Task: estimate the r²SCAN result for V₂Fe₂O₇ (space group C2/m).
Answer: density 4.13 g/cc, decomposition energy (negative if stable) 43 meV/atom, cohesive energy per atom 5.67 eV/atom and Fermi-level density of states 0.24 per eV per atom

Task: estimate the r²SCAN result for HfCs₂S₃ (space group C2/m) (no spin).
Answer: density 4.97 g/cc and cohesive energy per atom 4.37 eV/atom

Q: What does r²SCAN give for OsSi₄As₃P (space group P1)?
A: The decomposition energy (negative if stable) is 28 meV/atom.

Q: What does r²SCAN give for Ca2MnPtSi (space group Cmcm)?
A: The magnetic moment is 0.00 Bohr magnetons per atom.

Task: estimate the r2SCAN+rVV10 result for ReRbN₃Cl₅ (space group P1̄).
Answer: formation energy from the elements -0.96 eV/atom

Task: estimate the r²SCAN result for Na₄GeO₄ (space group I4̄2m).
Answer: magnetic moment 0.00 Bohr magnetons per atom

Task: estimate the r²SCAN result for ThCoAl2Ge (space group I4mm).
Answer: formation energy from the elements -0.60 eV/atom

Task: estimate the HSE result for VSbO₄ (space group P4̄2₁m).
Answer: calculated VBM–CBM gap 2.23 eV